First-principles data

Ag₂GeO₃ (Cmc2₁) / SevenNet-l3i5 (machine-learned potential) / enthalpy of formation: -0.84 eV per atom
GdCo4B (P6/mmm) / PBE+U / enthalpy of formation: -0.27 eV per atom